Simulation summary

formula  system  functional  remark  ⁷¹Ga quadrupolar coupling constant C_Q [MHz]
amorphous-phase InGaZnO4  Ga atom (bonded to 4 O; 3.94 Å from the defect) at interstitial H (charge +1; as a hydroxyl; nearest metals Zn at 2.4 Å, In at 2.7 Å, In at 2.9 Å, Zn at 2.9 Å and In at 2.9 Å)  HSE06 on r²SCAN geometries  such values missed their lab check; a learned potential made the glass; includes a lasting rearrangement of the glass  12.4